{"compound": "substrate-free HfO2 film 8 cation layers thick, cut parallel to the (100) plane of the tetragonal P42/nmc crystal", "system": "H2O adsorbed on both surfaces at 1 per 37 Å² each, indexed to lattice parameters 3.6, 3.6 and 5.2 Å", "method": "r2SCAN+rVV10", "remark": "not checked against measurements", "total energy of the corresponding bulk phase relative to the bulk m-phase (P21/c) [meV per cation]": 127.8}
{"compound": "unsupported (100) nanosheet comprising 5 cationic layers of c-ZrO2 (Fm-3m)", "system": "no adsorbates, symmetry imposed", "method": "PBEsol on r2SCAN+rVV10 geometries", "remark": "not checked against measurements", "total energy of the corresponding bulk phase relative to the bulk m-phase (P21/c) [meV per cation]": 143.3}